{"formula": "MgZn2S2Te", "sg": "Imm2, no. 44", "case": "uniaxially strained by -2.4% along [100], zero transverse strain", "xc": "MVS", "calculated minimum vertical band gap [eV]": 2.342}
{"formula": "RbAlPH", "sg": "P63mc, no. 186", "xc": "B3LYP+SOC", "K0 [GPa]": 39}
{"formula": "GeAlSbSe", "sg": "P3m1, no. 156", "xc": "r2SCAN+D3(BJ)", "formation enthalpy [eV atom⁻¹]": -0.37}
{"formula": "KTlS3", "sg": "Cmc21, no. 36", "case": "shear strain of +1.12% between the [001] and [010] directions", "xc": "DSH", "calculated minimum vertical band gap [eV]": 2.411}
{"formula": "MgV2Se4", "sg": "C2/m, no. 12", "xc": "SevenNet-l3i5 (machine-learned potential)", "lowest optical-branch frequency at the BZ center (negative for an imaginary mode) [cm-1]": 84.70}
{"formula": "GeSb2S4", "sg": "R-3m, no. 166", "case": "under biaxial strain of -3% in the (0001) plane, other dimensions fixed", "xc": "rVV10", "lowest optical-branch frequency at the BZ center (negative for an imaginary mode) [cm-1]": 43.20}
{"formula": "Mg3Te2Cl2", "sg": "I213, no. 199", "xc": "HSE06 hybrid DFT", "calculated energy gap [eV]": 3.38}
{"formula": "hexagonal-diamond germanium", "xc": "HSE06 hybrid DFT", "calculated minimum vertical band gap [eV]": 0.316}
{"formula": "NiAs-type MgSe", "sg": "P63/mmc", "xc": "DD-r2SCANH", "calculated energy gap [eV]": 4.03, "experimental value": "MgSe (zinc blende, F-43m): band gap 4.05 eV (300 K)"}
{"formula": "Hg5ZnS2Te4", "sg": "P3m1, no. 156", "xc": "r2SCAN+SOC", "V/N [Å3/atom]": 30.8}
{"formula": "Ti2FeIr2PtAl2", "sg": "P-4m2, no. 115", "xc": "HSEsol", "calculated energy gap [eV]": 0.00}
{"formula": "MgPdAu6", "sg": "I4/mmm", "xc": "DFT-LDA", "remark": "doubtful: it includes the strain energy of another functional's geometry", "formation enthalpy [eV atom⁻¹]": -0.25}
{"formula": "Zr2Cu3In2", "sg": "R-3m, no. 166", "case": "lattice fixed to that of Zr2Ir3In2", "xc": "r2SCAN meta-GGA", "average distance from each atom to its closest neighbor [Å]": 2.752, "d_avg (Cu site to first-shell neighbours) [Å]": 2.928}
{"formula": "BaPt3Si2", "sg": "P6/mmm, no. 191", "xc": "OFR2", "density of states within about 0.2 eV of the Fermi energy [states/eV per atom]": 0.537}
{"formula": "KTlInTaSe4", "sg": "I222, no. 23", "xc": "HSE06 hybrid DFT", "calculated energy gap [eV]": 2.51}
{"formula": "K2GaH5", "sg": "P4/mmm", "xc": "HISS", "remark": "without LO-TO splitting", "ω_max(Γ) [cm-1]": 1534}
{"formula": "SrAg4In", "sg": "F-43m, no. 216", "xc": "DFT (PBEsol)", "density of states within about 0.2 eV of the Fermi energy [states/eV per atom]": 0.463, "Hill-averaged shear modulus GH [GPa]": 27.10, "Young's modulus (Voigt–Reuss–Hill average) [GPa]": 72.57, "C11 [GPa]": 101.7, "C12 [GPa]": 61.59, "C44 [GPa]": 33.16}
{"formula": "K2CdSnS4", "sg": "I-42m", "case": "at 1.5 GPa", "xc": "r2SCAN meta-GGA", "remark": "without LO-TO splitting", "ω_max(Γ) [cm-1]": 361}
{"formula": "Ti3Ir2CuGaAl2", "sg": "Amm2", "xc": "r2SCAN meta-GGA", "unit cell dimension a [Å]": 2.987, "cell length b [Å]": 12.41, "lattice constant c [Å]": 7.186, "ρ [g/cc]": 8.920, "average distance from each atom to its closest neighbor [Å]": 2.572}
{"formula": "CdPb3Sn2S6", "sg": "Pm, no. 6", "xc": "SOGGA", "remark": "without LO-TO splitting", "ω_max(Γ) [cm-1]": 247}
{"formula": "WPtCd", "sg": "P4/nmm, no. 129", "case": "biaxially strained by -1.5% in the (001) plane", "xc": "MACE-MPA-0 (machine-learned potential)", "V/N [Å3/atom]": 16.8}
{"formula": "LuHAt2", "sg": "P63/mmc, no. 194", "xc": "r2SCAN+D3(BJ)", "remark": "without LO-TO splitting", "ω_max(Γ) [cm-1]": 878}
{"formula": "SrMg2O3", "sg": "Immm, no. 71", "xc": "r2SCAN+D4", "εs": 13.8}
{"formula": "YPt4CuGa2", "sg": "P4/mmm, no. 123", "xc": "r2SCAN+SOC", "density of states within about 0.2 eV of the Fermi energy [states/eV per atom]": 0.372}